DFT results

r2SCAN meta-GGA gives BaSn2Zn2 [No. 129] an average on-site force constant of Ba of 58 N/m, an average on-site force constant of Zn of 57 N/m and an average on-site force constant of Sn of 85 N/m.
r2SCAN meta-GGA gives Ca2Ga2O5 [No. 46] a powder SHG coefficient of 0.90 pm/V, a max. d_SHG (all polarizations parallel) of 1.27 pm/V and a Miller δ of 0.050 pm/V.
r2SCAN with spin–orbit coupling gives S5Ta [No. 11] (remark: The undoped crystal's own electrons and holes change the coefficient by 10 μV/K or more up to 10²¹ per cm³ at 300 K, up to 10²¹ at 600 K and up to 10²¹ at 900 K, and the second set's often at heavier doping and lower temperature too. Those values, of which some even have their sign reversed, hang on the overlap, and on giving electrons and holes the same relaxation time. r2SCAN can close a real gap. HSE06 gives these bands no gap) an undoped electrical conductivity normalised by relaxation time τ (third principal axis, 300 K) of 13 ×10¹⁸ per Ω m s, an undoped electrical conductivity normalised by relaxation time τ (third principal axis, 600 K) of 13 ×10¹⁸ per Ω m s and an undoped electrical conductivity normalised by relaxation time τ (third principal axis, 900 K) of 13 ×10¹⁸ per Ω m s.
r2SCAN meta-GGA predicts that N3Sr2W [No. 2] (300 K) has a lattice thermal conductivity κ_L of 3.4 W/mK, a lattice contribution to thermal conductivity in the isotopically pure limit of 3.4 W/mK, a κ_lat (grain size 100 nm) of 2.5 W/mK, a lattice contribution to the thermal diffusivity of 1.7 mm²/s, an isochoric heat capacity per unit volume of 1.95 MJ/(m³ K) and a specific-heat-weighted anharmonic phonon linewidth in percent of frequency of 2.3.